Calculated properties

ordered Ge₀.₇₅Si₀.₂₅O₂ in No. 10 by PBE -> mean bond length between the Ge site and its 6 nearest neighbours 1.908 Å
ordered GeS₁.₂₅Se₀.₇₅ in No. 6 by PBE+D3(BJ) -> mean bond length between the Ge site and its 6 nearest neighbours 2.474 Å
GeSSe in P21/m by r2SCAN+D3(BJ) -> mean bond length between the Ge site and its 6 nearest neighbours 2.478 Å
ordered GeS₀.₄Se₀.₆ in No. 12 by PBEsol -> mean bond length between the Ge site and its 6 nearest neighbours 2.735 Å